CHCNC(a) → CHC(a) + CN(a) on the ruthenium (10-15) surface / harmonic transition-state theory on optB88-vdW//rev-vdW-DF2 (remark: the same calculation in rev-vdW-DF2 missed its lab check on barriers) / log10 of the forward rate constant in s⁻¹ (200 °C): 8.4 / log10 of the forward rate constant in s⁻¹ (300 °C): 9.4 / log10 of the forward rate constant in s⁻¹ (400 °C): 10.2 / log10 of the backward rate constant in s⁻¹ (300 °C, per site at unit coverages): -7.1
step in which adsorbed CHCHCHCC and adsorbed O react to give adsorbed CCHCHCC and adsorbed OH on Mo(111) / harmonic transition-state theory on r²SCAN+rVV10//rev-vdW-DF2 (remark: the same calculation in rev-vdW-DF2 missed its lab check on barriers) / log10 of the forward rate constant in s⁻¹ (200 °C, per site at unit coverages): 4.5 / log10 of the forward rate constant in s⁻¹ (300 °C, per site at unit coverages): 6.0 / log10 of the forward rate constant in s⁻¹ (400 °C, per site at unit coverages): 7.1 / log10 of the backward rate constant in s⁻¹ (300 °C, per site at unit coverages): 11.0